Simulation summary

We ran r²SCAN, against HSE06's band edges on an interstitial H atom in beta-MgMoO4 (space group C2/m) and found that its acceptor transition level relative to the valence band maximum is 4.73 eV and its formation energy of interstitial H⁺ with the Fermi level at the valence band maximum (H2 gas reference) is -2.16 eV. When the (10-11) surface of AlB2-type CaSi2 is calculated with RPBE, the E_ads(H) from RPBE is -0.12 eV.